CrNb3(PO4)6 (space group R3)
functional: r2SCAN+U and HSE06
max. polar LO freq.: 1298 cm^-1

Y6MnSi2S14 (space group P3)
functional: r2SCAN and PBEsol+U
max. polar LO freq.: 576 cm^-1

Ga4Sb3As (space group P-43m)
functional: r2SCAN and r2SCAN+rVV10
max. polar LO freq.: 247 cm^-1

Se2S (space group P21)
functional: r2SCAN and r2SCAN+rVV10
max. polar LO freq.: 352 cm^-1

MnPd3O6 (space group Cmmm)
functional: PBEsol+U
max. polar LO freq.: 702 cm^-1

Ca2MnTaO6 (space group P2_1/m)
functional: r2SCAN+U and HSE06
max. polar LO freq.: 781 cm^-1

SrSi7P10 (space group P1)
functional: r²SCAN
max. polar LO freq.: 537 cm^-1

BaGe2F6 (space group C2/c)
functional: r²SCAN
max. polar LO freq.: 580 cm^-1

BaBi2O4 (space group C2/m)
functional: r2SCAN and r2SCAN+rVV10
max. polar LO freq.: 673 cm^-1

PbBiO(PO4) (space group P-1)
functional: r²SCAN
max. polar LO freq.: 1080 cm^-1

BaCo(PO4)2 (space group R-3)
functional: r2SCAN+U and HSE06
max. polar LO freq.: 1117 cm^-1

LaY2TaO7 (space group Cmcm)
functional: r²SCAN
max. polar LO freq.: 708 cm^-1

In2ZrF6 (space group C2/m)
functional: r2SCAN and r2SCAN+rVV10
remark: has imaginary modes
max. polar LO freq.: 583 cm^-1

KHo2CuSe4 (space group Cmcm)
functional: r2SCAN and r2SCAN+rVV10
max. polar LO freq.: 221 cm^-1

GaAl2VO6 (space group R3)
functional: r2SCAN+U and HSE06
max. polar LO freq.: 815 cm^-1

Tutton's salt Cs2Ni(SO4)2·6H2O
functional: r2SCAN+U and HSE06
max. polar LO freq.: 3508 cm^-1